## GdO₂ (C2/m), (010) surface, film thickness 7.8 Å
HISS results
magnetic moment: 2.3 Bohr magnetons per atom

## PdNbTiHf (P4mm), (110) surface, film thickness 6.9 Å
PET-MAD-S 1.6 (machine-learned potential) results
E_surf: 2.0 J/m²

## LaRhAl4Si2 (P4/mmm)
optB88-vdW results
DOS near E_F (about ±0.4 eV): 0.297 states/eV per atom

## CuNiYSi₂ (I4̄m2), (100) surface, film thickness 11.8 Å
HSE06 results
remark: doubtful: it includes the strain energy of another functional's geometry
E_surf: 1.9 J/m²

## TlCdCrCl6 (P312), neutral Cl vacancy, 27-atom cell, from the pure elements
HSE06 results
formation energy E_f: 1.7 eV

## NbTaC₂ (R3̄m), neutral C vacancy (next to 6 Nb), 32-atom simulation cell, with respect to the elemental phases
optB88-vdW results
remark: doubtful: it includes the strain energy of another functional's geometry
formation energy E_f: 0.5 eV

## CoRuSc₆ (I4/mmm), (100) surface, film thickness 11.1 Å
AM05 results
DOS near E_F (about ±0.2 eV): 1.449 states/eV per atom
electron spin polarization in an energy window around E_F: 4.68 %
largest single-site spin moment (m_max): 0.234 Bohr magnetons

## Rh₆MgSi₄ (P6̄m2), Sb-for-Si substitution (9-fold site), on 1 of 12 sublattice sites
r2SCAN-L results
remark: doubtful: it includes the strain energy of another functional's geometry
substitutional energy: 1.4 eV

## CaF2-type iron disilicide, (110) surface, film thickness 7.6 Å
TM results
DOS near E_F (about ±0.2 eV): 0.706 states/eV per atom

## Al₂InNiIr₂Ti₃ (Amm2), (010) surface, film thickness 18.7 Å
PBEsol results
E_vac − E_F: 4.4 eV

## MnKTe₂ (I4̄m2), (100) surface, film thickness 4.3 Å
PBEsol results
DOS near E_F (about ±0.2 eV): 0.297 states/eV per atom
electron spin polarization in an energy window around E_F: 94.99 %
largest single-site spin moment (m_max): 3.729 Bohr magnetons

## Ir₄Sc₅Mg (P4/mmm), (110) surface, film thickness 8.9 Å
HSEsol results
E_vac − E_F: 4.0 eV

## cesium tellurite (P3)
DD-r2SCANH results
calculated widest DOS gap near the Fermi level E_F: 6.267 eV
calculated gap between the highest occupied and lowest unoccupied levels: 6.267 eV

## Al₃Zn₂ (P3̄m1), neutral B at an interstitial site, 35-atom cell, Al-rich growth conditions
r2SCAN+rVV10 results
formation energy E_f: 0.6 eV

## SrCuGa2Al (I-4m2), (100) surface, 10.5 Å film
r²SCAN results
mean nearest-neighbour (NN) spacing: 2.656 angstrom
geometric slab thickness excluding atomic radii: 8.800 angstrom
shortest interatomic distance: 2.434 angstrom

## NaBaGaF6 (P312), neutral Ga interstitial, 27-atom cell
PBEsol results
total magnetic moment per cell: 1 Bohr magnetons
largest single-site spin moment (m_max): 0.129 Bohr magnetons